{"compound": "4-fold vacancy next to two Al atoms in HfO2 (Δμ(O) = −4 eV)", "method": "VASP (HSE06 single points, Freysoldt)", "thermal ionization energy of the first trapped electron [eV]": 0.852, "first-electron relaxation energy [eV]": 1.40}